First-principles data

orthorhombic Gd₂W₂O₉ [#63] | DFT (r2SCAN) | enthalpy of formation: -2.92 eV atom⁻¹; vs measured: Gd2W2O9 (P21/c): formation enthalpy = -3795 kJ/mol, or -3.026 eV/atom (298 K)
YScZr2P4 [P2/m] | DFT (r2SCAN) | bulk modulus B: 117 GPa
tetragonal YAg₃ [#139] | DFT (r2SCAN) | average Bader volume per Y atom: 15.2 Å³ | average Bader volume per Ag atom: 21.8 Å³
tetragonal Y₂MgGa₉ [#123] | DFT (r2SCAN) | CIELAB lightness L*: 90 | CIE 1976 a* coordinate: 0.00 | b*: 0.00 | CIELAB chroma C*: 0.00
monoclinic Zr₅Sb [#12] | DFT (r2SCAN) | imaginary part of the interband dielectric function at 0.5 eV: 78 | imaginary part of the interband dielectric function at 0.75 eV: 59 | imaginary part of the interband dielectric function at 1 eV: 49 | imaginary part of the interband dielectric function at 1.25 eV: 37 | imaginary part of the interband dielectric function at 1.5 eV: 30 | imaginary part of the interband dielectric function at 2 eV: 20
La3CoGa3Ge2 [P-62m] | DFT (r2SCAN) | Co quadrupolar coupling magnitude: 49.1 MHz | highest nuclear quadrupole resonance frequency of cobalt: 10.5 MHz | electric field gradient (EFG) Vzz at gallium nuclei: -8.66 ×10²¹ V/m² | EFG asymmetry parameter η at the Ga site: 0.13 | Ga quadrupolar coupling magnitude: 35.8 MHz | highest nuclear quadrupole resonance frequency of gallium: 18.0 MHz
monoclinic RbCdTiCl₆ [#9] | r²SCAN+U+rVV10 | net magnetization: 0.11 μB/atom
tetragonal In₄GaBi [#123] | DFT (r2SCAN) | absorption cross section per unit volume of a small sphere in water from 400 to 700 nm: 5.5 μm²/μm³ | absorption cross section per unit volume of a small sphere in water from 700 to 1350 nm: 1.1 μm²/μm³